amorphous InGaZnO4 capped with amorphous SiO2, O atom (bonded to 1 Si at 1.61 Å, 1 In at 2.02 Å and 1 Zn at 2.30 Å; 2.6 Å from the defect's centre; 0.5 Å into the amorphous SiO2 from the interface) at an O vacancy with added F (charge +1; 2.1 Å into the amorphous SiO2 from the interface) in a stack by HSE06 ΔSCF (remark: atoms' shifts narrowly missed their lab check; one small model of the interface; includes a wider rearrangement of the stack; atoms move off their sites; includes this model's interface dipole) → O 1s XPS peak shift toward higher binding energy from the average position inside the amorphous InGaZnO4 before the defect is introduced 0.91 eV
reduced-density amorphous InGaZnO4 (ρ = 5.24 g cm⁻³), O atom (bonded to 1 In, 1 Ga and 1 Zn; 2.74 Å from the defect) at interstitial H (charge +1; as a hydroxyl; nearest metals Zn at 2.4 Å, In at 2.5 Å, In at 2.7 Å, In at 2.7 Å and Zn at 3.6 Å) by r2SCAN (remark: not checked against measurements; a learned potential made the glass; without the cell's charged background, about 0.2 eV higher per unit of positive charge; with the core hole its sign may differ) → initial-state chemical shift of the O 1s binding energy from its mean in the defect-free film 0.18 eV, initial-state ΔBE(O 1s) vs. the same atom without the defect 0.45 eV